First-principles data

We ran DFT-PBEsol on a substitutional Cu dopant in Ni (Fm3̄m, cubic) and found that its on-site magnetic moment of the solute is 0.0 μB and its defect-induced magnetic moment change ΔM is -1.1 μB.

We ran DFT-PBEsol on a substitutional Ir dopant in hcp Co (P6₃/mmc, hexagonal) and found that its on-site magnetic moment of the solute is 0.4 μB and its defect-induced magnetic moment change ΔM is -1.4 μB.